formula, system, functional, remark, EA [eV]
In2Ga2SeSTe2, two-dimensional crystal, GGA-PBE, doubtful, 3.87